Crystal & Space group & Case & Method & Result \\
\hline
yttrium ruthenium boride YRu$_{3}$B$_{2}$ & P6/mmm & - & AM05 & DOS near E$_{F}$ (about ±0.2 eV) 0.618 states/eV per atom \\
ordered GeS$_{1.5}$Te$_{0.5}$ & - & 2D form, +0.8% biaxial strain in its plane & DFT-LDA & DOS near E$_{F}$ (about ±0.2 eV) 0.246 states/eV per atom \\
PtSnS$_{3}$Te & P3m1 & - & vdW-DF3-opt1 & DOS near E$_{F}$ (about ±0.2 eV) 0.259 states/eV per atom \\
gold tungsten selenide Au$_{2}$WSe & R$\bar{3}$m & - & rVV10 & DOS near E$_{F}$ (about ±0.2 eV) 1.318 states/eV per atom; mean Fermi speed 2.464 10⁵ m/s \\
Mn-Co-Pb compound MnCo$_{2}$Pb & Fm$\bar{3}$m & - & MS-B86bl & DOS near E$_{F}$ (about ±0.2 eV) 0.564 states/eV per atom; mean Fermi speed 4.195 10⁵ m/s; spin polarization ratio near the Fermi energy 4.78 %; maximum local spin moment 3.498 μ_B \\
In-Sn compound In$_{7}$Sn$_{2}$ & P$\bar{3}$1m & - & DFT-LDA & DOS near E$_{F}$ (about ±0.2 eV) 0.542 states/eV per atom \\
Ag-Cu-Al compound AgCu$_{2}$Al$_{4}$ & R$\bar{3}$m & on the lattice of AgCu2Sn4 & r²SCAN & DOS near E$_{F}$ (about ±0.2 eV) 0.324 states/eV per atom; elastic constant C$_{11}$ 65.16 GPa; elastic constant C$_{12}$ -12.06 GPa; elastic constant C$_{13}$ -10.54 GPa; elastic constant C$_{33}$ 47.52 GPa; elastic constant C$_{44}$ -10.31 GPa \\
corundum-type Ti2O3 & R-3c & - & GGA-PBEsol & DOS near E$_{F}$ (about ±0.2 eV) 0.558 states/eV per atom \\
Ti-Mo-Ni compound Ti$_{2}$MoNi & P4/mmm & - & DFT-LDA & DOS near E$_{F}$ (about ±0.2 eV) 0.890 states/eV per atom; mean Fermi speed 2.920 10⁵ m/s \\
Hg$_{2}$PoTe & P4/mmm & +3% uniaxial strain along [110], other dimensions held & HSE12 & DOS near E$_{F}$ (about ±0.2 eV) 0.457 states/eV per atom; mean Fermi speed 7.729 10⁵ m/s; σ (uniaxial, tension positive) 2.445 GPa \\
barium nickel copper silicide Ba$_{2}$NiCu$_{3}$Si$_{2}$ & P3m1 & - & optB86b-vdW & DOS near E$_{F}$ (about ±0.2 eV) 0.429 states/eV per atom \\
Fe-Pd-Ni compound FePd$_{3}$Ni$_{4}$ & Immm & - & r²SCAN & DOS near E$_{F}$ (about ±0.2 eV) 0.960 states/eV per atom; spin polarization ratio near the Fermi energy -78.03 %; maximum local spin moment 3.396 μ_B \\